Task: estimate the r2SCAN+rVV10 result for CdSb₂Br₂ (space group R3̄m).
Answer: average volume per atom 32.3 Å³/atom